Calculated properties

ωB97M-V/SMD//B3LYP-D4 with no outer waters predicts that [Co(CH2N5)2(OH)(H2O)]⁻(aq) (tetrahedral, quartet, ligand bound by 2 ring N; ligand, in any protonation state: 5-aminotetrazolate) has an intrinsic atomic orbital (IAO) charge of the Co atom of 1.35 e, a mean intrinsic atomic orbital charge per 5-aminotetrazolate ligand of -0.85 e, an IAO fragment charge of coordinated H2O of 0.10 e, a sum of IAO atomic charges over the OH ligand of -0.74 e, a most positive H atomic charge (IAO) of 0.440 e and a spin population on Co of 2.74.